Crystal; System; Method; Remark; Result
α-cristobalite SiO2(101) with 4.9 single silanols per nm²; "reaction Ga-O-H* + AlMe3 → Ga-O-AlMe2* + CH4 (next cycle's ligand exchange; following O-H* + GaMe3 → O-GaMe2* + CH4 and then O-GaMe2* + H2O → O-GaMe(OH)* + CH4 and then O-GaMe(OH)* + H2O → O-Ga(OH)2* + CH4; the grafted Ga is bonded to one O and one OH of the surface), 1.63 nm² cell"; RPBE//r2SCAN+rVV10; "not checked against measurements; the starting surface has a lower form"; "adsorption energy E_ads of the reactant (negative = exothermic) -0.57 eV; overall reaction energy ΔE (isolated reactants → isolated products) -1.43 eV; reaction energy ΔE at the best site sampled, with reactants and products at infinite separation -1.65 eV; energy of the adsorbed products relative to the separated reactants, prior to desorption -1.37 eV; energy required to desorb the gaseous product -0.05 eV"
Ge(111), with one H on each top Ge atom; etch step (*Ge)GeH2F + H2O(g) → *GeH + GeH2F(OH)(g) (H2O breaking the last Ge-Ge back bond), 1.25 nm² cell; r2SCAN+rVV10; not checked against measurements; "adsorption energy E_ads before reaction (negative = exothermic) -0.36 eV; overall reaction energy (isolated reactants to isolated products) 0.27 eV; ΔE (separated reactants → adsorbed products) 0.10 eV; E_des of the gaseous product 0.17 eV"